First-principles data

Crystal & Space group & System & Functional & Remark & γ$_{surf}$ [J/m^2] & measured \\
\hline
LiLa3SnTe3 & Pm-3m & (310) surface & r2SCAN+rVV10 & - & 0.72 & - \\
monoclinic MgV$_{2}$O$_{6}$·2H$_{2}$O & C2/m & (111) surface & r2SCAN+rVV10 & - & 0.54 & - \\
cubic Si$_{4}$CS$_{6}$ & F$\bar{4}$3m & (110) surface & r2SCAN+rVV10 & - & 0.64 & - \\
tetragonal Zn$_{2}$SnSiAs$_{4}$ & I$\bar{4}$ & (110) surface & r²SCAN & - & 0.71 & - \\
orthorhombic TaPd$_{3}$ & Pmmn & (001) surface & r²SCAN & - & 2.05 & - \\
Ba5Sn2O9 & C2 & (30-2) surface & r²SCAN & may be polar & 0.78 & - \\
rhombohedral K$_{14}$Zn$_{3}$As$_{6}$O & R$\bar{3}$ & (0001) surface, alternative termination & r2SCAN+rVV10 & - & 0.38 & - \\
orthorhombic TiO$_{2}$ & Pbca & (501) surface & r²SCAN & perhaps lowered by a distortion & 1.07 & TiO2 (rutile, P42/mnm): mean surface energy 2.2 J/m² (surface enthalpy) \\
cubic Sc$_{2}$RuAl & Fm$\bar{3}$m & (331) surface & r²SCAN & - & 1.63 & - \\
monoclinic RuNbO$_{4}$ & P2$_{1}$/c & (100) surface & r²SCAN & - & 1.34 & - \\
Cs2Rb2PdTe2Cl2 & Cmmm & (221) surface & r2SCAN+rVV10 & - & 0.33 & - \\
Dy2Ti2O7 & Fd-3m & (111) surface & r²SCAN & may be polar & 1.46 & - \\
trigonal NaSbTe$_{2}$ & P$\bar{3}$m1 & (01$\bar{1}$2) surface & r2SCAN+rVV10 & - & 0.37 & - \\
cubic TiCoGe & F$\bar{4}$3m & (111) surface & r²SCAN & - & 1.71 & - \\
BiCdO2Br & Amm2 & (001) surface & r2SCAN+D4 & - & 0.47 & - \\
HgCeK₂F₈ & No. 85 & (100) facet & r²SCAN & - & 0.35 & - \\
ZnB12C2 & Imma & (001) surface & r²SCAN & may be polar & 2.40 & - \\
Li3La(CN2)3 & R3c & (11-20) surface & r²SCAN & - & 0.41 & - \\
orthorhombic ScRu$_{2}$B$_{2}$ & Fddd & (110) surface & r²SCAN & - & 2.13 & - \\
tetragonal Ca$_{2}$Al$_{6}$O$_{11}$ & P4$_{2}$/mnm & (110) surface & r²SCAN & may be polar & 1.73 & - \\
Mg4As2O & Pnma & (011) surface & r2SCAN+rVV10 & - & 0.90 & - \\
ZnAl2GeSb4 & P-42m & (001) surface & r2SCAN+rVV10 & - & 0.77 & - \\
SrIn2O4 & Pnma & (001) surface & r²SCAN & - & 1.22 & - \\
Mn2FeRh3 & P-3m1 & (0001) surface & r²SCAN & - & 2.38 & - \\
trigonal WO$_{3}$ & P31m & (10$\bar{1}$0) surface & r²SCAN & may be polar & 2.21 & - \\
trigonal TlSbO$_{3}$ & P$\bar{3}$1c & (0001) surface & r²SCAN & - & 0.04 & - \\
Ca9Mo2O9 & I4/mmm & (001) surface & r²SCAN & - & 4.66 & - \\
triclinic Cs$_{2}$Mo$_{2}$O$_{7}$ & P$\bar{1}$ & (100) surface & r²SCAN & perhaps lowered by a distortion & 0.22 & - \\
orthorhombic CuAu$_{2}$TaTe$_{4}$ & Pma2 & (001) surface & r2SCAN+rVV10 & - & 0.47 & - \\
orthorhombic BiCu$_{2}$AsS$_{4}$ & Pmn2$_{1}$ & (105) surface & r2SCAN+D4 & - & 0.42 & - \\
monoclinic Cu$_{6}$Au$_{3}$Si & C2/m & (001) surface & r²SCAN & - & 1.12 & - \\
monoclinic CoAlO$_{3}$ & C2/m & (20$\bar{1}$) surface, non-spin-polarized & r²SCAN & - & 1.06 & - \\